Computed values

wurtzite AlN (space group P63mc), Zr on Al's site next to a vacancy of N, charge +1, spin 1/2, about Cs symmetry, nucleus: N with 4 Al at 1.90 to 1.96 Å and 1 Zr at 2.79 Å, 2.79 Å from the atom with the most spin | r2SCAN on HSE06 geometries | quadrupole coupling eQVzz/h of ¹⁴N 0.68 MHz | net spin on the atom (in its Voronoi cell) 0.052 electrons